Q: What does HSE06 hybrid DFT give for Tl$_2$YBiS$_4$ (Imma)?
A: The theoretical bandgap energy is 0.00 eV.

Q: What does DFT (PBEsol) give for Al$_6$BAs$_7$ (R3m) (cell parameters taken from Al$_6$BP$_7$)?
A: The theoretical bandgap energy is 0.58 eV.

Q: What does HSE06 hybrid DFT give for CrAlF$_6$ (P4/mmm) (33% unlike-species pairs, P4/mmm ordering)?
A: The theoretical bandgap energy is 3.96 eV.

Q: What does HSE06 hybrid DFT give for Hf$_3$Zn$_5$ (Pmmm)?
A: The theoretical bandgap energy is 0.00 eV.